{"formula": "substitutional Cu on an Ga site near the amorphous SiO2/amorphous InGaZnO4 interface", "case": "in the amorphous InGaZnO4, 2.8 Å away from interface 1", "xc": "TASK", "remark": "one site in one model; a metastable level in HSE06; the glass itself may hold the carrier; involves a charge at which the stack's own anions bond to each other", "transition level above valence band of amorphous InGaZnO4 (+1/0) [eV]": 0.06}